Computed values

| formula | method | height h of Ir above the top atoms of the bare surface [Å] | shift of Ir from its lattice site [Å] | shortest d(Ir–W) [Å] | q_Bader(Ir) [e] | maximum relaxation distance of any host atom [Å] |
|---|---|---|---|---|---|---|
| one Ir atom filling a monovacancy 2.2 Å beneath the W(110) surface | rev-vdW-DF2 | -2.24 | 0.08 | 2.73 | -1.08 | 0.07 |